Computed values

Task: estimate the PBEsol ΔSCF on r2SCAN+rVV10 geometries result for hydroxylated m-HfO₂(001) at a bridging OH coverage of 7.6 nm⁻² (remark: its lab check passed, but had no case like this).
Answer: O 1s core ionization energy at an interior site around 5 Å deep (from the vacuum level, calibrated to one experimental peak) 535.40 eV

Q: What does PW6B95-D3(BJ)//ωB97X-D3(BJ) (ωB97X-V for some structures) give for the gas-phase oxidative addition Ru(PhEt) + CH3OH → RuH(CH3O)(PhEt) (PhEt: ethylbenzene) (remark: the same calculation in ωB97M-V missed its lab check on transition metals' reaction enthalpies)?
A: The Δ_rH(298 K) is -152.3 kJ mol⁻¹.

Task: estimate the TASK result for C interstitial near SiO₂ on polar-face 4H-SiC (0.6 Å into the amorphous SiO2 from interface 2, the C face, (000-1), of 4H-SiC against SiO2, bonded to 1 C + 2 O at charge +2, bonded to 1 C + 1 H + 1 O + 1 Si at charge -2) (remark: one site in one model; includes a wider rearrangement of the stack; the same calculation in HSE06 missed its lab check).
Answer: effective electron correlation energy, U_eff, of the defect in charge state +1 -0.24 eV and effective electron correlation energy, U_eff, of the defect in charge state 0 3.52 eV

Q: What does harmonic transition-state theory on r2SCAN+rVV10//rev-vdW-DF2 give for the conversion of adsorbed N(CH₃)₂ and adsorbed oxygen into adsorbed CH₃NCH₂ and adsorbed OH on Mo(110) (remark: the same calculation in rev-vdW-DF2 missed its lab check on barriers; a lower path, on which other bonds change too, may exist)?
A: The log10(k_f/s⁻¹) at 200 °C, per site at unit coverages is -1.1, the log10(k_f/s⁻¹) at 300 °C, per site at unit coverages is 1.3, the log10(k_f/s⁻¹) at 400 °C, per site at unit coverages is 2.9 and the base-10 logarithm of the per-site reverse rate constant in s⁻¹ at 300 °C and unit coverages is 3.5.